* reaction Cu(iPr-amd)* → Cu* + iPr-amd* on Al-terminated θ-CuAl2(001) precovered with 0.5 iPr-amd per nm², 1.83 nm² cell, iPr-amd: N,N'-diisopropylacetamidinate: optB88-vdW//rev-vdW-DF2 (remark: the same calculation in rev-vdW-DF2 missed its lab check on clean surfaces' barriers; the surface itself rearranges; the barrier may be far too high, as the top wasn't joined to the reactant; no saddle, as the path falls straight to the products) energy of the proposed path's top above the adsorbed reactant 0.31 eV, energy of the proposed path's top relative to the gas-phase reactant -4.14 eV
* reaction Al(CH3)* → Al* + CH3* on Al/Co-terminated CoAl(110) precovered with 7.7 Al(CH3) per nm², supercell area of 0.91 nm²: RPBE//rev-vdW-DF2 (remark: may include the slab's own magnetism; no saddle, and the path may rise further; the top lies below the separated reactants or products) energy of the proposed path's top above the adsorbed reactant 1.99 eV, energy of the proposed path's top above the separately adsorbed products -0.08 eV
* elementary step MoOF$_{4}$* → MoF$_{4}$* + O* on F-covered Mo(110) with 10.7 preadsorbed F atoms per nm², supercell area of 1.12 nm²: rev-vdW-DF2 (remark: this method missed its lab check on clean surfaces' barriers; the layer rearranges into a higher form than its reference, and a lower one may exist; an adsorbed state may be short-lived; the layer has a lower arrangement that the search missed; the barrier may be far too high, as the top wasn't joined to the reactant; no saddle, as the path falls straight to the products) energy of the proposed path's top above the adsorbed reactant 0.40 eV
* the reaction BH2OC(CH3)(CHC(CH3)(O))* → BHOC(CH3)(CHC(CH3)(O))* + H* on Ir(100): rev-vdW-DF2 (remark: this method missed its lab check; a bond is so stretched that an adsorbate may be little more than its pieces; a lower, chelated state may have been missed; no saddle was found on the path) energy of the proposed path's top above the adsorbed reactant 0.00 eV